First-principles data

Compound; Symmetry; Case; Theory; Remark; Result
bare W(110) surface; -; "surface W atom (bonded to 10 W, and to O of the adsorbate; 0.1 Å above the adsorbate-free surface's top heavy atom) beside intact adsorbed SiMe3(OMe), θ = 0.88 nm⁻²"; r2SCAN on r2SCAN+rVV10 geometries; -; "Bader effective charge of tungsten in the ground state 0.20 e; Bader charge of W with the core hole (hole charge included) -0.36 e"
additional tungsten atom in the amorphous MoN matrix; -; seeded in the largest open-volume sites and relaxed, site-averaged; DFT-r2SCAN; a learned potential made the glass; "Bader charge of W at the transition state of the easiest hop 1.59 e; Bader volume of W at the saddle point of the lowest-barrier hop 13.3 Å3; W magmom at the transition state of the easiest hop 0.0 μ_B; distance between W and the closest neighboring atom at the saddle point of the lowest-barrier jump 1.93 Å"
bare Cu(111); -; "W atom (in C5O5W; bonded to 5 C, and to 3 Cu of the surface) of reacted W(CO)6 (split into C5O5W (on Cu) and CO (on Cu)), coverage 1.14 per nm²"; r2SCAN on r2SCAN+rVV10 geometries; other products may be lower; "Bader effective charge of tungsten in the ground state 1.40 e; Bader charge of W with the core hole (hole charge included) 1.06 e; core-hole-induced increase in the adsorbate's Bader electron count (overestimates CT) 0.88"
amorphous Al2O3 between W(110) electrodes with 6.2 more O per nm²; -; "W atom (bonded to 2 O at 2.25 to 2.33 Å and 6 W at 2.59 to 3.26 Å; in the electrode's outer plane) in a stack"; DFT-r2SCAN; "one small model of the interface; the stack has a lower, rebuilt form"; Bader atomic charge QB(W) in the electronic ground state 0.31 e
orthorhombic MoN; Pnma; interstitial tungsten (Wᵢ) diffusion, lattice constants b < c < a; DFT-r2SCAN; -; "tungsten Bader net charge in the minimum-energy state 1.70 e; magnetic moment of the tungsten atom in the minimum-energy configuration 0.0 μ_B; relaxation volume in the lowest-energy state 23.7 Å3; nearest tungsten-nitrogen separation in the lowest-energy state 2.11 Å; nearest tungsten-molybdenum separation in the lowest-energy state 2.67 Å"
an extra W atom in amorphous Pd80Si20; -; relaxed from the largest voids, mean over sites; DFT-r2SCAN; a learned potential made the glass; "Bader charge of W at the transition state of the easiest hop 1.05 e; Bader volume of W at the saddle point of the lowest-barrier hop 14.4 Å3; W magmom at the transition state of the easiest hop 0.0 μ_B; distance between W and the closest neighboring atom at the saddle point of the lowest-barrier jump 2.47 Å"
amorphous HfO2 between W(110) electrodes; -; "W atom (bonded to 14 W at 2.71 to 3.20 Å; 4.4 Å into the electrode from the electrode's outer plane) in a stack"; DFT-r2SCAN; "one small model of the interface; the stack has a lower, rebuilt form"; Bader atomic charge QB(W) in the electronic ground state 0.00 e
lone tungsten adatom on suspended monolayer graphene with a subnanometre one-ring pore (six C atoms removed) whose 6 edge atoms are each capped by one fluorine atom; -; adatom at its binding site; r2SCAN+rVV10; -; "QB(W) 1.32 e; Hirshfeld spin population of W, N↑ − N↓ 2.05 μ_B; net spin moment 2 μ_B; minimum W–C separation 2.02 Å; minimum W–F separation 2.33 Å"
individual W atom on a free-standing 1H-MoS₂ membrane with a defect cut from its upper face by removing one Mo and three S atoms bonded to it; -; at its adsorption site for approach from above; r2SCAN+rVV10; -; "QB(W) 1.13 e; Hirshfeld spin population of W, N↑ − N↓ 0.00 μ_B; net spin moment 0 μ_B; minimum W–S separation 2.33 Å; minimum W–Mo separation 2.84 Å"
slab of orthorhombic Hf₀.₅Zr₀.₅O₂ between the (001) faces of two tungsten electrodes, with a further 6.0 O atoms per square nanometre; -; "W atom (bonded to 3 O at 1.98 to 2.39 Å and 7 W at 2.75 to 3.31 Å; in the electrode's outer plane that the polarization points away from) in a stack"; DFT-r2SCAN; "one small model of the interface; the stack has a lower, rebuilt form"; Bader atomic charge QB(W) in the electronic ground state 1.00 e
hexagonal NbN; P-6m2; Wᵢ center; DFT-r2SCAN; -; "net Bader charge of tungsten 0.89 e; μ(W) 0.0 μ_B; relaxation volume 32.2 Å3; nearest W–N separation 1.97 Å; nearest W–Nb separation 2.46 Å"
unpassivated silicon (100) in the p(2×2) tilted-dimer structure; -; "W atom (in Cl2OW; bonded to O and 2 Cl, and to Si of the surface) of reacted WOCl4 (split into Cl2OW (on Si) and 2 × Cl (on Si)), θ = 0.85 nm⁻²"; r2SCAN on r2SCAN+rVV10 geometries; "other products may be lower; less sure, as electrons probably drifted into a level that the hole pulls down"; "Bader charge of W with the core hole (hole charge included) 0.92 e; core-hole-induced increase in the adsorbate's Bader electron count (overestimates CT) 0.92"
trigonal Ta₂C; P-3m1; interstitial tungsten (Wᵢ) diffusion; DFT-r2SCAN; -; "q_Bader(W) at the transition state -0.55 e; magnetic moment of W at the transition state 0.0 μ_B; V_rel (saddle point) 25.4 Å3; closest W-C contact in the saddle-point configuration 2.06 Å; closest W-Ta contact in the saddle-point configuration 2.27 Å"
additional tungsten atom in the amorphous W₃₉Si₂₃N₃₈ matrix; -; seeded in the largest open-volume sites and relaxed, site-averaged; DFT-r2SCAN; a learned potential made the glass; "Bader charge of W at the transition state of the easiest hop 0.86 e; Bader volume of W at the saddle point of the lowest-barrier hop 15.7 Å3; W magmom at the transition state of the easiest hop 0.0 μ_B; distance between W and the closest neighboring atom at the saddle point of the lowest-barrier jump 2.01 Å"
non-crystalline SiO₂ carrying 4.1 OH per nm² of surface; -; "W atom (in F3W; bonded to 3 F, and to 3 O of the surface) of the adsorbed product of the step O-H* + (O)2WF4* → (O)3WF3* + HF (earlier: WF6 binds at O-H and loses F as HF, then the grafted group loses F as HF to another O-H), θ = 0.69 nm⁻²"; r2SCAN on r2SCAN+rVV10 geometries; "one small patch, and a learned potential made the glass; the surface is metastable, as it has a lower form; the product may have lower forms; less sure, as electrons probably drifted into a level that the hole pulls down"; "Bader charge of W with the core hole (hole charge included) 3.09 e; core-hole-induced increase in the adsorbate's Bader electron count (overestimates CT) 0.82"
bare, unpassivated (001) surface of the C54 polymorph of TiSi₂; -; W atom (bonded to 6 C, and to Si of the surface) of intact adsorbed W(CO)6, θ = 0.64 nm⁻²; r2SCAN on r2SCAN+rVV10 geometries; "the thin slab distorts; the surface is metastable, as it has a lower form; at best metastable, as a reacted form is lower"; "Bader effective charge of tungsten in the ground state 1.42 e; Bader charge of W with the core hole (hole charge included) 1.11 e; core-hole-induced increase in the adsorbate's Bader electron count (overestimates CT) 0.80"